{"formula": "β-gallium oxide", "case": "lead-for-gallium substitution (Pb_Ga), 1×10²⁰ defects per cm³ on octahedral gallium sites, each of charge +1, ignoring scattering by free electrons and holes", "xc": "PBEsol (partly with r²SCAN force constants) + T-matrix and Boltzmann transport", "remark": "the same calculation in r2SCAN missed its lab check on dopants that give free carriers; the defect's scattering is probably a little low; the longest shear waves are probably too slow", "mean phonon-defect scattering rate τ⁻¹ at a frequency of 1 THz [ns⁻¹]": 0.80}
{"formula": "BN", "sg": "F-43m", "case": "Fe on B's site, charge -2, 3 unpaired electrons, no free-carrier scattering, 1e20 defects/cm³", "xc": "r²SCAN + T-matrix and Boltzmann transport", "remark": "this method missed its lab check on dopants that give free carriers; the defect's scattering is probably a little low; leaves out scattering by the defect's spin or reorientation", "mean phonon-defect scattering rate τ⁻¹ at a frequency of 3 THz [ns⁻¹]": 0.63, "mean phonon-defect scattering rate τ⁻¹ at a frequency of 4 THz [ns⁻¹]": 3.0, "mean phonon-defect scattering rate τ⁻¹ at a frequency of 6 THz [ns⁻¹]": 180, "mean phonon-defect scattering rate τ⁻¹ at a frequency of 8 THz [ns⁻¹]": 170, "mean phonon-defect scattering rate τ⁻¹ at a frequency of 12 THz [ns⁻¹]": 86, "mean phonon-defect scattering rate τ⁻¹ at a frequency of 16 THz [ns⁻¹]": 150}
{"formula": "rock salt magnesium oxide", "case": "carbon at an interstitial site (C_i), charge state +4, free-carrier scattering neglected, defect concentration 1 × 10²⁰ cm⁻³", "xc": "HSE06 (partly with r²SCAN force constants) + T-matrix and Boltzmann transport", "remark": "the same calculation in r2SCAN missed its lab check on dopants that give free carriers; the defect's scattering is probably a little low", "mean phonon-defect scattering rate τ⁻¹ at a frequency of 2 THz [ns⁻¹]": 12, "mean phonon-defect scattering rate τ⁻¹ at a frequency of 3 THz [ns⁻¹]": 54, "mean phonon-defect scattering rate τ⁻¹ at a frequency of 4 THz [ns⁻¹]": 270, "mean phonon-defect scattering rate τ⁻¹ at a frequency of 6 THz [ns⁻¹]": 240, "mean phonon-defect scattering rate τ⁻¹ at a frequency of 8 THz [ns⁻¹]": 320, "mean phonon-defect scattering rate τ⁻¹ at a frequency of 12 THz [ns⁻¹]": 370}
{"formula": "beta-silicon nitride", "case": "rhodium-for-silicon substitution (Rh_Si), charge state +1, free-carrier scattering neglected, defect concentration 1 × 10²⁰ cm⁻³", "xc": "r²SCAN + T-matrix and Boltzmann transport", "remark": "this method missed its lab check on dopants that give free carriers; the defect's scattering is probably a little low; this method makes the pure crystal's conductivity far too high", "mean phonon-defect scattering rate τ⁻¹ at a frequency of 2 THz [ns⁻¹]": 4.7, "mean phonon-defect scattering rate τ⁻¹ at a frequency of 3 THz [ns⁻¹]": 150, "mean phonon-defect scattering rate τ⁻¹ at a frequency of 4 THz [ns⁻¹]": 380, "mean phonon-defect scattering rate τ⁻¹ at a frequency of 6 THz [ns⁻¹]": 150, "mean phonon-defect scattering rate τ⁻¹ at a frequency of 8 THz [ns⁻¹]": 160, "mean phonon-defect scattering rate τ⁻¹ at a frequency of 12 THz [ns⁻¹]": 140}
{"formula": "ZnInGaO4", "sg": "R3m", "case": "vacancy on O's site, ordered model, (1 Ga + 3 In)-coordinated O site, charge +2, no free-carrier scattering, 1e20 defects/cm³", "xc": "HSE06 (partly with r²SCAN force constants) + T-matrix and Boltzmann transport", "remark": "the same calculation in r2SCAN missed its lab check on dopants that give free carriers; the defect's scattering is probably a little low; the real, disordered material conducts heat much less well; a lower structure may have been missed; this charge state may not be the stable one", "mean phonon-defect scattering rate τ⁻¹ at a frequency of 0.5 THz [ns⁻¹]": 0.026, "mean phonon-defect scattering rate τ⁻¹ at a frequency of 1 THz [ns⁻¹]": 0.43, "mean phonon-defect scattering rate τ⁻¹ at a frequency of 1.5 THz [ns⁻¹]": 2.2}
{"formula": "beta-silicon carbide", "case": "cobalt-for-silicon substitution (Co_Si), charge state q = 0, spin S = 1/2, defect density 1×10²⁰ cm⁻³", "xc": "r²SCAN + T-matrix and Boltzmann transport", "remark": "this method missed its lab check; leaves out scattering by the defect's spin or reorientation; rough, as its spin state depends on the k-points; rough, as a distortion around the defect is nearly unstable", "mean phonon-defect scattering rate τ⁻¹ at a frequency of 2 THz [ns⁻¹]": 2400, "mean phonon-defect scattering rate τ⁻¹ at a frequency of 3 THz [ns⁻¹]": 360, "mean phonon-defect scattering rate τ⁻¹ at a frequency of 4 THz [ns⁻¹]": 190, "mean phonon-defect scattering rate τ⁻¹ at a frequency of 6 THz [ns⁻¹]": 230, "mean phonon-defect scattering rate τ⁻¹ at a frequency of 8 THz [ns⁻¹]": 170, "mean phonon-defect scattering rate τ⁻¹ at a frequency of 12 THz [ns⁻¹]": 88}
{"formula": "diamond-cubic germanium", "sg": "Fd-3m, no. 227", "case": "substitutional chromium impurity (Cr_Ge), charge state 0, 2 unpaired spins, defect concentration 1e20 cm⁻³", "xc": "r²SCAN + T-matrix and Boltzmann transport", "remark": "this method missed its lab check; leaves out scattering by the defect's spin or reorientation", "mean phonon-defect scattering rate τ⁻¹ at a frequency of 0.5 THz [ns⁻¹]": 0.067, "mean phonon-defect scattering rate τ⁻¹ at a frequency of 1 THz [ns⁻¹]": 1.3, "mean phonon-defect scattering rate τ⁻¹ at a frequency of 1.5 THz [ns⁻¹]": 11, "mean phonon-defect scattering rate τ⁻¹ at a frequency of 2 THz [ns⁻¹]": 78, "mean phonon-defect scattering rate τ⁻¹ at a frequency of 3 THz [ns⁻¹]": 59, "mean phonon-defect scattering rate τ⁻¹ at a frequency of 4 THz [ns⁻¹]": 11}
{"formula": "wurtzite GaN", "sg": "P63mc", "case": "interstitial Ni, neutral, 1e20 defects/cm³", "xc": "PBEsol (partly with r²SCAN force constants) + T-matrix and Boltzmann transport", "remark": "the same calculation in r2SCAN missed its lab check; rough, as an atom is too loosely held to be harmonic", "mean phonon-defect scattering rate τ⁻¹ at a frequency of 1 THz [ns⁻¹]": 3.9, "mean phonon-defect scattering rate τ⁻¹ at a frequency of 1.5 THz [ns⁻¹]": 4.2, "mean phonon-defect scattering rate τ⁻¹ at a frequency of 2 THz [ns⁻¹]": 9.0, "mean phonon-defect scattering rate τ⁻¹ at a frequency of 3 THz [ns⁻¹]": 52, "mean phonon-defect scattering rate τ⁻¹ at a frequency of 4 THz [ns⁻¹]": 64, "mean phonon-defect scattering rate τ⁻¹ at a frequency of 6 THz [ns⁻¹]": 72}